DFT results

Compound; Theory; Remark; Valence offset (film less substrate) [eV]; Conduction offset (film less substrate) [eV]
P21/c Ba2TiO4(10-1) on Fd-3m Si(110); r²SCAN+rVV10 with HSE06 band edges; -; -3.53; 1.11
P41212 TeO2(110) on C2/c MgGeO3(11-1); r²SCAN+rVV10 with HSE06 band edges; -; 0.54; 0.08
F-43m CdSe(110) on Ama2 Sr2SnS4(100); r²SCAN+rVV10 with HSE06 band edges; -; 0.88; -1.32
I41/amd Mg2NF(101) on C2/c V2Se9(110); r²SCAN+rVV10 with HSE06 band edges; -; -0.73; 1.41
cubic InAs (100) on top of tetragonal InGaAs2 (001) [zincblende (100)], fit 4; r²SCAN+rVV10 with dielectric-dependent hybrid r²SCAN band edges; not checked against measurements; -0.05; -0.35
aragonite-type NdBO3 (101) on top of SiO2 (001) (P41212); r²SCAN+rVV10 with HSE06 band edges; 4f levels left out; 0.45; -0.68
cubic BaO (100) on top of orthorhombic RuAs2 (101); r²SCAN+rVV10 with HSE06 band edges; -; -1.94; 0.29
cubic AlAs (110) on top of tetragonal AlInP2 (100) [zincblende (110)], fit 2; r²SCAN+rVV10 with HSE06 band edges; not checked against measurements; 0.14; -0.07
cubic CuI (110) on top of monoclinic As2Se3 (010); r²SCAN+rVV10 with HSE06 band edges; -; 0.64; 1.24
F-43m CdS(110) on F-43m CdSe(110), fit 2; r²SCAN+rVV10; this method missed its lab check; -0.46; 0.14
trigonal HfS2 (0001) on top of hexagonal SrCuAs (0001); r²SCAN+rVV10 with HSE06 band edges; -; -1.89; -0.57
tetragonal BaO2 (001) on top of rhombohedral Sr2NBr (10-11); r²SCAN+rVV10 with HSE06 band edges; -; -2.50; -1.52